* polar orthorhombic (Pca21) HfO2 with In on 6.25% of the cation sites and compensating vacancies on 1.56% of the O sites, fully relaxed, single Hf30In2O63 SQS: r2SCAN+rVV10 (remark: not checked against measurements) lattice constant a 5.232 Å, lattice parameter b 5.028 Å, c lattice parameter 5.062 Å
* CH3C(CH2)(CH3)N on Cl/Mo(110) at an Cl precoverage of 7.1 atoms/nm², cell cross-section 1.12 nm^2: rev-vdW-DF2 (remark: the layer rearranges into a higher form than its reference, and a lower one may exist) adsorbate net charge from Bader charge analysis -1.12 e, work function shift upon adsorption -0.18 eV, upper end of the adsorbate's harmonic vibrational spectrum 3055 cm^-1
* a-InGaZnO4 (low density, 5.24 g/cc), In atom (neighbours O at 2.12, 2.25, 2.26 and 2.38 Å; nearest metal Zn at 2.96 Å; 2.42 Å from the defect) with the most spin in its sphere at an O vacancy holding one H (charge 0; as H on metal; the missing O was bonded to 2 In and 2 Zn; nearest metals In at 2.1 Å, Zn at 2.4 Å, In at 2.4 Å, Zn at 2.6 Å and Ga at 4.1 Å): LAK on r2SCAN geometries (remark: a learned potential made the glass; this form is never the stable one in HSE06) s-orbital spin population in the atom's PAW sphere 0.181 electrons, α minus β p-electron population in the atom's PAW sphere 0.080 electrons, n_d↑ − n_d↓ in the atom's PAW sphere -0.002 electrons
* germanium, Cr on a lattice site, charge state -1, 3 unpaired electrons, free-carrier scattering neglected, defect concentration 1 × 10²⁰ cm⁻³: HSE06 (partly with r2SCAN force constants) + T-matrix and Boltzmann transport (remark: the same calculation in r2SCAN missed its lab check on dopants that give free carriers; leaves out scattering by the defect's spin or reorientation; from a small supercell, whose images affect the defect strongly) lattice thermal conductivity suppression (1 − κ_L/κ_L,0) at room temperature 69 %, increase in thermal resistivity at room temperature 33 m K/kW
* dissociation of adsorbed SiH2I2 into adsorbed SiHI2 and adsorbed H on the Si-terminated (021) surface of C49-TiSi2 (indexed with a < c < b): harmonic transition-state theory on RPBE//rev-vdW-DF2 (remark: it probably has a faster way to split; the saddle is mainly another motion than the bond's breaking; further bonds break past the saddle) log10 of the fraction of gas-phase collisions with the surface that lead to reaction at 300 °C -10.1
* gas-phase dissociative electron attachment e⁻ + Al(CH2SiMe3)Cl2 → AlCl2⁻ + CH2SiMe3: r2SCAN-D4//ωB97X-D3(BJ) (remark: not checked against measurements) thermochemical threshold at 0 K 1.30 eV
* Ru/1T-HfS2 monolayer (single adatom): HSE06//r2SCAN+rVV10 (remark: the same calculation in r2SCAN+rVV10 missed its lab check on barriers) E_a for hopping along the fast-diffusion direction 1.263 eV
* zirconium nitride (Fm-3m, #225), Mn diffusion via vacancies, substitutional on the N site, paired with V_N: RPBE on r2SCAN geometries (remark: not checked against measurements; activation energies built on it missed their lab check) barrier to long-range 3D migration 2.22 eV, maximum saddle-point energy of the dopant-moving jumps, with the lowest dopant–vacancy pair as zero 1.30 eV
* ZrCl4 adsorption complex on OH-covered amorphous Al2O3, with 7.2 OH groups/nm², non-dissociative adsorption, θ = 0.90 nm⁻²: HSE06-D3//r2SCAN+rVV10 (remark: not checked against measurements; one small patch, and a learned potential made the glass; the surface is metastable, as it has a lower form; a bond of the surface opens) energy of adsorption, negative when adsorption is favorable -2.76 eV
* bulk crystalline AlF3 (R-3c), etch reaction AlF3(s) + 3 Hacac(g) → Al(acac)3(g) + 3 HF(g): r2SCAN+rVV10 net reaction energy per atom removed 2.22 eV
* gaseous WCl5(AsH3), name: (arsine)pentachlorotungsten: binary-encounter-Bethe (BEB) theory on Hartree-Fock orbitals with an ωB97M-V threshold (remark: not checked against measurements; its ionization threshold is unsure; Hartree-Fock's electronic state may differ from DFT's) total electron ionization cross section at 70 eV 23.6 Å², total electron ionization cross section at 100 eV 22.7 Å², total electron ionization cross section at 200 eV 17.6 Å², total electron ionization cross section at 500 eV 10.2 Å², total electron ionization cross section at 1000 eV 6.10 Å²
* gaseous Mo(CNMe)⁻, quartet, anion of: (methyl isocyanide)molybdenum: ωB97X-D3(BJ) zero-point energy E_ZP 1.243 eV, lowest harmonic vibrational frequency 122 cm^-1, highest ν_harm 3081 cm^-1
* charge-compensated Al/Ce co-doped polar orthorhombic HfO2 (Pca2_1) with Al on 6.25% and Ce on 3.12% of cation sites and vacancies on 1.56% of O sites, at zero stress, single quasirandom Hf29Al2CeO63 supercell without domain walls, tensor axes: 1 long axis, 3 along P (P = 0 in fluorite): PBEsol (remark: not checked against measurements) elastic constant C11 340 GPa, elastic constant C22 379 GPa, elastic constant C33 368 GPa, elastic constant C23 128 GPa, elastic constant C13 110 GPa, elastic constant C12 140 GPa
* ferroelectric orthorhombic hafnium oxide, In dopant on a Hf site, lowest-energy structure taken separately for each charge: HSE06 (remark: not checked against measurements) relaxation volume (charge state -1, electron reservoir at the VBM) 3.8 Å3, trace of the relaxation volume tensor for q = -1, E_F at the CBM 2.4 Å3, slope of defect formation energy vs. (001) biaxial tensile strain, charge state -1, Fermi level at VBM -61 meV/%, strain derivative of the defect formation energy under uniaxial tension along [100], charge state -1, Fermi level at the VBM -2 meV/%
* aluminum nitride, Na interstitial, charge state +1: PBEsol interatomic distance r between Na and its 4th–6th closest Al atoms 2.51 Å, Na–Al stretching force constant for the 4th to 6th nearest Al atoms 4.2 eV/Å²
* clean (111) surface of platinum, one impact of a neutral 6.8 eV Xe atom, target at 0 K, bombarded at 45° to the normal, line of incidence 0.88 and 1.29 Å from two Pt atoms in the top surface plane, depth zero at the highest host atom, negative on the vacuum side: r2SCAN molecular dynamics (remark: one trajectory, not a mean) depth of the projectile at t = 119.5 fs -1.86 Å, depth of the projectile at t = 143 fs -1.96 Å, depth of the projectile at t = 202.8 fs -2.79 Å, depth of the projectile at t = 232.1 fs -3.25 Å, depth of the projectile at t = 261.4 fs -3.70 Å, depth of the projectile at t = 320.4 fs -4.60 Å
* SiH(NMe2)3 adsorbed on dried amorphous SiO2, with strained, exposed Si and 1.4 free OH per nm², coverage 0.69 per nm², reacted: split into SiC4H13N2 (on O) and C2H6N (on Si), 1 Si-N bond opened: rev-vdW-DF2//r2SCAN+rVV10 (remark: the same calculation in r2SCAN+rVV10 missed its lab check; one small patch, and a learned potential made the glass; the surface is metastable, as it has a lower form; other products may be lower) reactive adsorption energy E_ads vs. gas-phase adsorbate (more negative = stronger binding) -3.35 eV
* gaseous RuO2Cl2⁻, anion of: dichlorodioxoruthenium: ωB97M-V//ωB97X-D3(BJ) multiplicity of the electronic ground state 2
* one Al atom on free-standing pristine graphene: rev-vdW-DF2 on r2SCAN+rVV10 geometries (remark: not checked against measurements) cross-layer diffusion barrier starting at the landing site 8.41 eV
* amorphous In-Zn oxide (In:Zn = 1:1), O atom (bonded to 2 In and 2 Zn at 2.01 to 2.31 Å), defect-free, quenched sample 3: LAK on r2SCAN geometries (remark: such values missed their lab check; a learned potential made the glass) ¹⁷O quadrupole coupling C_Q (eQV_zz/h) -1.65 MHz
* amorphous phase of In-Ga-Zn-O with 2:2:1 cation stoichiometry, 28 Ga atoms, melt-quench model no. 5, without defects: HSE06 on r2SCAN geometries (remark: such values missed their lab check; a learned potential made the glass) average magnitude of the ⁷¹Ga quadrupole coupling constant C_Q over all Ga atoms 16.3 MHz, average absolute nuclear quadrupole coupling constant (C_Q) of ⁷¹Ga for the 14 sites with 4-fold oxygen coordination 17.5 MHz, average absolute nuclear quadrupole coupling constant (C_Q) of ⁷¹Ga for the 12 sites with 5-fold oxygen coordination 13.9 MHz
* 2H-MoS2 (P63/mmc) with Nb on 12.5% of the Mo sites (2.3×10²¹ cm⁻³), bulk layered crystal, periodic array of neutral dopants, at the undoped r2SCAN+rVV10 lattice, no spin-orbit coupling: r2SCAN on r2SCAN+rVV10 geometries (remark: the same calculation in HSE06 missed its lab check) optical effective mass along c of the undoped host in the rigid-band approximation at the same hole concentration 1.17 m_e, optical mass for E ⊥ c in the rigid-band model of the undoped crystal at matched hole density 0.885 m_e
* short-circuited metal-ferroelectric-metal capacitor of P4mm BaTiO3(001) with RuO2-terminated SrRuO3(001) as the metal, 17 cation layers, BaO-terminated, cubic perovskite SrRuO3 strained to match the film, abrupt interfaces, single domain: LDA on r2SCAN+rVV10 geometries (remark: not checked against measurements; sensitive to spin; a band edge may be pinned at the Fermi level) out-of-plane electric field in the film (negative when opposite to the polarization) -2.1 MV/cm
* ClO⁻ + O dissociation channel of electron attachment to an isolated ClO2 molecule: r2SCAN-D4//ωB97X-D3(BJ) (remark: not checked against measurements) thermochemical threshold at 0 K 0.77 eV